Calculated properties

Task: estimate the r²SCAN + Landauer transport result for Zn at the Σ9 symmetric tilt GB in bcc Mo with boundary plane (114) and tilt axis [1-10] (substitutional at Mo site, 1.19 solute atoms/nm²) (remark: this method missed its lab check on pure metals' clean boundaries; may not be converged).
Answer: segregation-induced change in GB specific resistance -0.029 fΩ m², RA 0.861 fΩ m², average electron reflection coefficient 51.4 % and Landauer conductance per unit area 0.5971 ×10¹⁵ S/m²

Q: What does B2GP-PLYP-D3(BJ)//ωB97X-D3(BJ) give for the gas-phase dissociative ionization e⁻ + n-C3F7 → C2F4⁺ + CF3 + 2 e⁻ (parent molecule: heptafluoropropyl radical) (remark: not checked against measurements)?
A: The reaction threshold energy from thermochemistry at 0 K is 11.60 eV.

Q: What does RPBE//rev-vdW-DF2 give for the H-transfer step from adsorbed CH3C(O)NCH to the Co(0001) surface, CH3C(O)NCH* → CH3C(O)NC* + H*?
A: The forward barrier Ea,fwd, referenced to the adsorbed reactant is 0.27 eV.

Q: What does transition-state theory on HSE06-D3(BJ)//r²SCAN+rVV10 give for the reaction O-H* + SiCl4 → O-SiCl3* + HCl (first ligand exchange) on OH-terminated α-cristobalite SiO2(101), 4.9 single SiOH/nm² (1.63 nm² slab cell) (remark: r2SCAN+rVV10 missed its lab check on barriers)?
A: The lg(k/s⁻¹), adsorbed state → TS, at 300 °C is 3.9 and the lg(k/s⁻¹), adsorbed state → TS, at 400 °C is 5.0.